Au2Al (010) (Cmc2_1), t_film = 17.7 Å by HSE06 → density of states within about 0.2 eV of the Fermi energy 0.255 states/eV per atom
Au3Cu2 (001) (C2/m), t_film = 4.5 Å by PBEsol (remark: doubtful: the k-mesh, or the interpolation on it, may be too coarse) → density of states within about 0.2 eV of the Fermi energy 0.273 states/eV per atom
BaIr2B2 (I4/mmm) by PBEsol → density of states within about 0.2 eV of the Fermi energy 0.251 states/eV per atom
Ag3Sn (I4/mmm), (100) surface, 6.3 Å film by r2SCAN → density of states within about 0.2 eV of the Fermi energy 0.385 states/eV per atom
YbCu2Si2 (I4/mmm), (100) surface, 7.8 Å film by v2-sregTM → density of states within about 0.2 eV of the Fermi energy 0.352 states/eV per atom
ScHfAg (001) (Pnma), t_film = 6.0 Å by LDA → density of states within about 0.2 eV of the Fermi energy 2.092 states/eV per atom
Zr2PdGa (110) (P4/mmm), t_film = 4.3 Å by PBEsol → density of states within about 0.2 eV of the Fermi energy 1.618 states/eV per atom
Co3Ni (Pm-3m) by rev-vdW-DF2 → density of states within about 0.2 eV of the Fermi energy 1.090 states/eV per atom, spin polarization P close to the Fermi level -72.55 %, largest on-site spin moment 1.635 Bohr magnetons
Sr4RhAg, film, in (010) orientation,, ca. 14 Å thick, in the ordered crystal's own setting, outermost Sr sites occupied by La by PBEsol → density of states within about 0.2 eV of the Fermi energy 0.864 states/eV per atom
MgIr2Sn2 (P-3m1) by HSE06 → density of states within about 0.2 eV of the Fermi energy 0.318 states/eV per atom
FeSi-type PdAl by v2-sregTM (remark: doubtful) → density of states within about 0.2 eV of the Fermi energy 0.252 states/eV per atom
Mg2PdSn2 (001) (I4_1/amd), t_film = 9.8 Å by vdW-DF2 (remark: doubtful) → density of states within about 0.2 eV of the Fermi energy 0.461 states/eV per atom